Ta4ZnGeC2 (P-6m2), on the lattice of V4ZnGeC2 by DFT-LDA -> average DOS within approximately ±0.2 eV of the Fermi level 0.415 states/eV per atom
AgSr2LiO4 (P4/mmm) by GGA-PBEsol (remark: doubtful) -> static dielectric constant κ 13.9